With r2SCAN+rVV10, we obtain for TiMnTe₄ in P-3m1 (at 1.5 gigapascals) a mean density of states in a window of roughly ±0.2 eV centred on EF of 0.498 states/eV per atom, a spin polarization near the Fermi level of 49.40 % and a largest atomic spin magnetic moment of 3.563 Bohr magnetons. With TASK, we obtain for Sr6AsN in C2/m (-1% uniaxial strain along [100]) a mean density of states in a window of roughly ±0.2 eV centred on EF of 0.686 states/eV per atom.